First-principles data

Task: estimate the r²SCAN result for TaMoCo4Al2 (space group P4/mmm) (+0.75% biaxial strain parallel to (001)).
Answer: density of states within about 0.2 eV of the Fermi energy 0.302 states/eV per atom, spin polarization around the Fermi energy 93.91 % and maximum local spin moment 1.249 μ_B

Task: estimate the PBEsol result for CrRh2In (space group I4/mmm).
Answer: calculated energy band gap 0.0 eV